Task: estimate the LC-ωPBE-D3(BJ)/SMD//B3LYP-D4 result for the aqueous cleavage of the Si-O bond of Si(CH3)-O at a corner of the cage Si4O6, whose other corners bear H (a cluster model of a low-k organosilicate) by water (neat H₂O, direct path not via an adduct, 3 added explicit H₂O) (remark: this method missed its lab check).
Answer: complexation free energy at 25 °C (reactant complex minus separated reactants) 25.8 kJ mol⁻¹, activation free energy with respect to the isolated reactants at 25 °C (Si–O scission with new Si–O bond formation and 4 H transfers) 81.0 kJ mol⁻¹ and relative Gibbs energy of the post-reaction complex (25 °C, separated reactants as zero) -43.9 kJ mol⁻¹

Q: What does r2SCAN-D4/SMD//B3LYP-D4 give for Si–F bond cleavage in SiF₃-F by NH₃ in aqueous solution (with 3 extra explicit water molecules and 1 M etchant, via an associative route) (remark: this method missed its lab check)?
A: The complexation free energy at 25 °C (reactant complex minus separated reactants) is 28.7 kJ mol⁻¹, the G(first intermediate, adduct) − G(separated reactants) at 25 °C is -67.4 kJ mol⁻¹, the Gibbs free energy change from the isolated reactants to the second transition state (involving 2 H transfers) at 25 °C is -25.5 kJ mol⁻¹, the ΔG of the second intermediate vs. separated reactants (adduct, 25 °C) is -19.5 kJ mol⁻¹, the Gibbs energy of the third activated complex (Si-N bond forming) minus the summed Gibbs energies of the individual reactants at 25 °C is 6.4 kJ mol⁻¹ and the relative Gibbs energy of intermediate 3 (adduct, 25 °C, separated reactants = 0) is -53.4 kJ mol⁻¹.

Q: What does r2SCAN-D4/SMD//B3LYP-D4 give for HF₂⁻-induced cleavage in water of the Si–Ge bond in a Si(OSiH₃)₂(GeH₃)-GeH₃ cluster representing SiGe below its native oxide layer (with 3 extra explicit water molecules and 1 M etchant, via an associative route) (remark: this method missed its lab check)?
A: The complexation free energy at 25 °C (reactant complex minus separated reactants) is 30.0 kJ mol⁻¹, the first transition-state free energy referenced to the reactants at infinite separation (silicon–fluorine bond formation, 25 °C) is 42.9 kJ mol⁻¹, the G(first intermediate, adduct) − G(separated reactants) at 25 °C is 31.4 kJ mol⁻¹, the G_rel(TS2) at 25 °C (Si–Ge bond rupture, isolated reactants = 0) is 42.2 kJ mol⁻¹, the free energy of intermediate 2, with the bond cleaved and a new group on the centre, relative to the isolated reactants at 25 °C is 20.5 kJ mol⁻¹ and the ΔG(TS3, H transfer) vs. separated reactants at 25 °C is 38.3 kJ mol⁻¹.

Task: estimate the ωB97M-V/SMD//B3LYP-D4 result for aqueous-phase Si–Cl bond breaking induced by the HF₂⁻ ion in SiH(SiH₃)₂–Cl (model cluster for halogen-etched silicon) (with 3 extra explicit water molecules and 1 M etchant, via an associative route) (remark: this method missed its lab check).
Answer: complexation free energy at 25 °C (reactant complex minus separated reactants) 17.4 kJ mol⁻¹, relative Gibbs energy of the intermediate adduct (25 °C, separated reactants taken as zero) -9.0 kJ mol⁻¹ and relative Gibbs energy of the post-reaction complex (25 °C, separated reactants as zero) -27.1 kJ mol⁻¹

Task: estimate the ωB97M-V/C-PCM//B3LYP-D4 result for the aqueous oxidation of the Ge-H bond of GeH(GeH3)2-H (a cluster model of germanium) by Cl2 (3 further explicit waters, etchant at 1 mol/L) (remark: this method missed its lab check).
Answer: complexation free energy at 25 °C (reactant complex minus separated reactants) 58.4 kJ mol⁻¹ and relative Gibbs energy of the post-reaction complex (25 °C, separated reactants as zero) -262.1 kJ mol⁻¹

Task: estimate the PBE0-D3(BJ)/SMD//B3LYP-D4 result for the aqueous cleavage of the Hf-O bond of HfF3-OSi(OH)3 (a cluster model of a silicate of Hf) by water (3 further explicit waters, in pure water, hydrolysis) (remark: this method missed its lab check; includes the metal's uptake of water; the metal may hold too few waters; forms with a further bridge, which can be much lower, were left out).
Answer: complexation free energy at 25 °C (reactant complex minus separated reactants) -78.5 kJ mol⁻¹ and relative Gibbs energy of the post-reaction complex (25 °C, separated reactants as zero) -51.4 kJ mol⁻¹

Task: estimate the r2SCAN-D4/SMD//B3LYP-D4 result for the aqueous cleavage of the Si-O bond of C6H18O3Si3 (SMILES C[Si]1(C)O[Si](C)(C)[O:2][Si:1](C)(C)O1, between its mapped atoms) by acid hydrolysis with H3O⁺ (with 3 extra explicit water molecules and 1 M etchant, via an associative route) (remark: this method missed its lab check; probably too high, as the hydronium must stay beside the bond).
Answer: complexation free energy at 25 °C (reactant complex minus separated reactants) 28.9 kJ mol⁻¹, Gibbs free energy of the first transition state (Si-O bond formation and H transfer) relative to the separated reactants at 25 °C 96.4 kJ mol⁻¹, G(first intermediate, adduct) − G(separated reactants) at 25 °C 89.7 kJ mol⁻¹, ΔG of the second intermediate vs. separated reactants (adduct, 25 °C) 88.0 kJ mol⁻¹, Gibbs free energy of TS2 (Si–O bond cleavage with H transfer) relative to the separated reactants at 25 °C 90.3 kJ mol⁻¹ and relative Gibbs energy of the post-reaction complex (25 °C, separated reactants as zero) 38.8 kJ mol⁻¹

Q: What does DLPNO-CCSD(T)/CBS//B3LYP-D4 plus ωB97M-V/SMD solvation give for the aqueous cleavage of the Si-N bond of Si(NH2)2(OH)-NHSiH3 (a cluster model of silicon nitride) by water (3 further explicit waters, in pure water, associative path) (remark: this method missed its lab check)?
A: The complexation free energy at 25 °C (reactant complex minus separated reactants) is 27.0 kJ mol⁻¹, the first transition-state free energy referenced to the reactants at infinite separation (silicon–oxygen bond formation, 25 °C) is 64.8 kJ mol⁻¹, the G(first intermediate, adduct) − G(separated reactants) at 25 °C is 61.8 kJ mol⁻¹, the ΔG of the second intermediate vs. separated reactants (adduct, 25 °C) is -3.3 kJ mol⁻¹, the ΔG(TS3, H transfer) vs. separated reactants at 25 °C is 38.2 kJ mol⁻¹ and the relative Gibbs energy of intermediate 3 (adduct, 25 °C, separated reactants = 0) is 37.2 kJ mol⁻¹.